{"formula": "(Zn, Si)-codoped w-GaN with Zn on 16.7% and Si on 16.7% of cation sites", "case": "(0001) film, +2% epitaxial strain, one Ga32Zn8Si8N48 SQS supercell, single-domain state", "xc": "LDA", "remark": "the same calculation in r2SCAN+rVV10 missed its lab check", "piezoelectric constant d33,f of a clamped film (along its normal) [pm/V]": 2.90}
{"formula": "polar orthorhombic (Pca21) Hf0.5Zr0.5O2 with Ca on 3.12% of the cation sites and compensating vacancies on 1.56% of the O sites", "case": "(001) film at +1% biaxial strain, one quasi-random Zr16Hf15CaO63 cell, single domain, axis 1 the long one and 3 along the polarization as counted from fluorite", "xc": "LDA", "remark": "not checked against measurements", "piezoelectric constant d33,f of a clamped film (along its normal) [pm/V]": -4.75}